Calculated properties

| Compound | Symmetry | Method | Excess of the states just below the Fermi level over those just above [%] | Density of states on the side that has fewer [per eV per atom] |
|---|---|---|---|---|
| InNbS2 | P-6m2, No. 187 | DFT (r2SCAN) | 5.6 | 0.31 |
| Ta4NiGa | P4/mcc, No. 124 | DFT (r2SCAN) | -29.1 | 0.45 |